Simulation summary

Compound & Symmetry & Method & Result \\
\hline
Mn$_{2}$YBa$_{2}$F$_{11}$ & P3$_{2}$ & HSE06 hybrid DFT & computed smallest direct band-gap energy E$_{g}$,dir 5.29 eV \\
C10H11BrClNO3 & P21 & HSE06 hybrid DFT & computed smallest direct band-gap energy E$_{g}$,dir 4.81 eV; computed fundamental gap including spin–orbit effects 4.74 eV \\